r²SCAN-D4/SMD//B3LYP-D4 gives the aqueous ZrF₃-OZr(OH)₃ + H₃PO₄ reaction (Zr–O cleavage, ZrO₂ cluster model) (3 further explicit waters, etchant at 1 mol/L, a second alternative to the lowest path found, a path on which the metal first binds the new group) (remark: this method missed its lab check; the metal has fewer neighbors than in many solids, so may react far more easily than its film; the metal may hold too few waters; ωB97M-V's barriers on metals are below measured ones; forms with a further bridge, which can be much lower, were left out) a free energy of activation ΔG_act (25 °C, max. rise from reactants or any prior minimum) of 60.0 kJ/mol.
r²SCAN-D4/SMD//B3LYP-D4 predicts that the aqueous Si(CH₃)₂(NH₂)-NHSiH₃ + HF reaction (Si–N cleavage, SiCN cluster model) (3 additional explicit water molecules, 1 M etchant, associative pathway, not the lowest path found) (remark: this method missed its lab check; ωB97M-V's Si-N barriers are far below those from measured etch rates) has a free energy of activation ΔG_act (25 °C, max. rise from reactants or any prior minimum) of 71.9 kJ/mol.
ωB97M-V/SMD//B3LYP-D4 predicts that the aqueous cleavage of the Ge-Si bond of GeH(SiH3)(OH)-SiH3 (a cluster model of SiGe) by HF2⁻ (3 further explicit waters, etchant at 1 mol/L, direct path with no adduct) (remark: this method missed its lab check; ωB97M-V's barriers for Ge and SiGe are far above those from measured etch rates) has a free energy of activation ΔG_act (25 °C, max. rise from reactants or any prior minimum) of 139.2 kJ/mol, a log10 of the Eyring rate constant per bond (s⁻¹) at 25 °C and 1 M etchant of -11.6 and a log k_2 (Eyring, per bond, k_2 in M⁻¹ s⁻¹, 25 °C, infinite dilution) of -11.6.
ωB97M-V/SMD//B3LYP-D4 predicts that Si–O bond cleavage in Si(OH)₂F-OSi(OH)₃ (a cluster model of SiO₂) by NH₂O⁻ in aqueous solution (3 additional explicit water molecules, 1 M etchant, associative mechanism) (remark: this method missed its lab check) has a free energy of activation ΔG_act (25 °C, max. rise from reactants or any prior minimum) of 55.3 kJ/mol and a log10 of the Eyring rate constant per bond (s⁻¹) at 25 °C and 1 M etchant of 3.1.